At the PBEsol level, P1 Rh1 (#194) (remark: without LO-TO splitting) shows a highest zone-center phonon of 335 cm⁻¹. At the r2SCAN level, Co5 Ge4 Ni1 Pt2 (#42) (remark: doubtful; without LO-TO splitting) shows a highest zone-center phonon of 328 cm⁻¹.